Calculated properties

gaseous AsF2Cl⁻ (doublet, anion of: chlorodifluoroarsine) was studied in ωB97X-D3(BJ), where its zero-point vibrational energy (ZPVE) equals 0.113 eV.

Within ωB97X-D3(BJ), gaseous GeCl3(dmae) (name: trichloro(2-dimethylaminoethoxy)germane) is found to have a zero-point vibrational energy (ZPVE) of 4.153 eV.

Within ωB97X-D3(BJ), gaseous Ge(O)Me⁻ (singlet, anion of: methyloxogermanium) is found to have a zero-point vibrational energy (ZPVE) of 0.998 eV, a lowest vibrational frequency in the harmonic approximation of 49 cm⁻¹ and a maximum harmonic vibrational wavenumber of 3110 cm⁻¹.

gaseous VMe4⁺ (singlet, cation of: tetramethylvanadium) was studied in ωB97X-D3(BJ), where its zero-point vibrational energy (ZPVE) equals 3.778 eV.

gaseous RuOI2⁻ (doublet, anion of: diiodooxoruthenium) was studied in ωB97X-D3(BJ), where its zero-point vibrational energy (ZPVE) equals 0.112 eV.

Within ωB97X-D3(BJ), gaseous Si(OH)(OEt) (name: ethoxo(hydroxo)silicon) is found to have a zero-point vibrational energy (ZPVE) of 2.341 eV.

Within ωB97X-D3(BJ), gaseous ZrHF2⁺ (singlet, cation of: difluorohydridozirconium) is found to have a zero-point vibrational energy (ZPVE) of 0.279 eV.

Within ωB97X-D3(BJ), gaseous GaHI2⁺ (doublet, cation of: hydridodiiodogallium) is found to have a zero-point vibrational energy (ZPVE) of 0.226 eV.

Within ωB97X-D3(BJ), gaseous RuO3 (name: ruthenium trioxide) is found to have a zero-point vibrational energy (ZPVE) of 0.242 eV.

gaseous TeCl⁺ (triplet, cation of: tellurium monochloride) was studied in ωB97X-D3(BJ), where its zero-point vibrational energy (ZPVE) equals 0.030 eV and its harmonic vibrational wavenumber equals 479 cm⁻¹.

Within ωB97X-D3(BJ), gaseous NiHI (name: hydridoiodonickel) is found to have a zero-point vibrational energy (ZPVE) of 0.155 eV.

Within ωB97X-D3(BJ), gaseous GeH2(CO)⁻ (doublet, anion of: carbonyldihydridogermanium) is found to have a zero-point vibrational energy (ZPVE) of 0.522 eV, a lowest vibrational frequency in the harmonic approximation of 159 cm⁻¹ and a maximum harmonic vibrational wavenumber of 1872 cm⁻¹.